With DFT-PBEsol, we obtain for SnTaAsO6 in P312 a lowest zone-center optical phonon frequency (negative if imaginary) of -109.0 1/cm.
With DFT-PBEsol, we obtain for In2MnZnF6 (indium manganese zinc fluoride) in Fm-3m ((110) in-plane biaxial strain of -1%) a net spin moment of 0.5 μ_B/atom.
Calculations on IrClBr3 in Cc with r2SCAN+D3(BJ) yield a theoretical band gap of 0.0 eV.
With DFT-HSE06, we obtain for intermetallic YRh2Sn in I4/mmm (+3% [110]/[001] shear strain) a theoretical band gap of 0.0 eV.
With r2SCAN+D3(BJ), we obtain for ordered EuGa0.5Al0.5 in R3m (remark: doubtful: it relaxed to a cell whose proportions differ from the given one's by over 8%) a formation energy from the elements of -0.4 eV per atom.
Calculations on LuAlWO6 in P312 with DFT-PBEsol yield a lowest zone-center optical phonon frequency (negative if imaginary) of 121.5 1/cm, a mean electronic dielectric constant ε_∞ of 4.710, a directionally averaged long-wavelength refractive index of 2.170 and a birefringence Δn (n_e − n_o) of -0.096.
Calculations on NbTaSi2C4 in P3m1 with r2SCAN+SOC yield a mean atomic volume of 12 Å^3/atom.
With DFT-PBEsol, we obtain for NbNi2Cu in I4/mmm a lowest zone-center optical phonon frequency (negative if imaginary) of 165.8 1/cm.
As measured, Cu2Al (phase not stated) has a formation enthalpy of -16.5 kcal/mol (298 K). With MS-PBEl, we obtain for Cu2Al in P-3m1 a formation energy from the elements of -0.2 eV per atom.
With r2SCAN+D3(BJ)-ATM, we obtain for Fr2Li3I2Br3 in C2/m a directionally averaged hole effective mass (harmonic mean) of 1.176 mₑ.
Calculations on Mg4ZnCdO6 in C2/m with r2SCAN+D3(BJ) yield a conduction-band effective mass of 0.31 mₑ.
Calculations on Mg2Zn3S5 in R3m with r2SCAN+rVV10 yield a theoretical band gap of 2.9 eV.
With DFT-PBEsol, we obtain for GaAl3P3Sb in Cm a shear sound speed (polycrystalline) of 3.409 km s⁻¹ and a θ_D from elastic constants of 401.2 K.
Calculations on calcium zinc oxysulfide (CaZnOS) in P6_3mc (under uniaxial strain of -0.75% in the [11-20] direction) with DFT (LDA) yield a mean atomic volume of 16 Å^3/atom.
Calculations on intermetallic Ta2IrAl3 in P6_3/mmc with SevenNet-l3i5 (machine-learned potential) yield a mean atomic volume of 16 Å^3/atom.
With DFT-PBEsol, we obtain for Zr2WN3 (zirconium tungsten nitride) in P-3m1 a N(E) within ~0.2 eV of E_F of 0.436 states/eV per atom, a G_H of 132.3 GPa, an E_VRH of 346.8 GPa, an elastic tensor component C11 of 455.4 GPa, an elastic tensor component C12 of 193.4 GPa and an elastic tensor component C13 of 256.2 GPa.
With rSCAN, we obtain for MgTaSb (magnesium tantalum antimonide) in P4/nmm (at the lattice parameters of MgHfSb) a N(E) within ~0.2 eV of E_F of 0.678 states/eV per atom.
Calculations on ZrP2O6F2 in P-3m1 with r2SCAN+D3(BJ) yield a lowest zone-center optical phonon frequency (negative if imaginary) of 24.48 1/cm.
Calculations on InAl2N3 in P-3m1 (+1% uniaxial strain along [1-100]) with DFT-r2SCAN yield a lowest zone-center optical phonon frequency (negative if imaginary) of 157.8 1/cm, an orientation-averaged phonon thermal conductivity at 300 K of 14.19 W/(m·K), a phonon thermal conductivity perpendicular to the c-axis at 300 K of 14.96 W/(m·K), a lattice thermal conductivity parallel to c (300 K) of 12.65 W/(m·K) and a κ_l,avg (300 K, no isotope scattering) of 14.20 W/(m·K).
Calculations on FeAlGe (iron aluminum germanide) in P4/nmm (+2.25% [110]/[001] shear strain) with PET-OMat-S (machine-learned potential) (remark: without LO-TO splitting) yield a highest Γ-point phonon frequency of 343 1/cm.
Calculations on BaCa3Pd in Pm-3m with WC (remark: doubtful) yield a N(E) within ~0.2 eV of E_F of 0.907 states/eV per atom.
Calculations on NaRbK2OI2 in I4mm with DFT-r2SCAN yield a mean atomic volume of 34 Å^3/atom.
With PET-OMAD-S+D3(BJ) (machine-learned potential), we obtain for Ca2CdIBr5 in Cm (+1.2% uniaxial strain along [010]) (remark: without LO-TO splitting) a highest Γ-point phonon frequency of 237 1/cm.
With MS-B86bl, we obtain for YAg2GaS4 (yttrium silver gallium sulfide) in I-4 a mean atomic volume of 25 Å^3/atom.
Calculations on ZrPtSe3Te in P3m1 with DFT-r2SCAN yield a N(E) within ~0.2 eV of E_F of 0.136 states/eV per atom.
With DFT (LDA), we obtain for Mg3Cd2HgSe6 (magnesium cadmium mercury selenide) in P3m1 (at the lattice parameters of Mg3Cd2HgS6) a theoretical band gap of 0.8 eV.
With DFT-HSE06, we obtain for GaAlTe2Se in Cc a mean atomic volume of 31 Å^3/atom.
Calculations on Ga4AlAs3N2 in C2 with r2SCAN+D4 yield a conduction-band effective mass of 0.10 mₑ.
Calculations on Sn3Se4Te2 in P3m1 (at 1 gigapascals) with HSE06+D3(BJ) yield a mean atomic volume of 26 Å^3/atom.
With DFT (LDA), we obtain for Mn2CoGe in F-43m (-2% biaxial strain in the (001) plane) a N(E) within ~0.2 eV of E_F of 0.861 states/eV per atom, an average electron speed at the Fermi level of 1.305 10⁵ m/s, a spin polarisation near the Fermi level of 76.17 %, a highest spin moment of any atom of 2.351 μB, a strain energy of 4.403 meV per atom and a mean biaxial stress (tension positive) of -3.474 GPa.
With DFT-r2SCAN, we obtain for cobalt disilicide (CoSi2) in I4/mcm (at 4.5 gigapascals) a N(E) within ~0.2 eV of E_F of 0.312 states/eV per atom.
With DFT-r2SCAN, we obtain for K3NaS4O10 in Pm a formation energy from the elements of -1.7 eV per atom.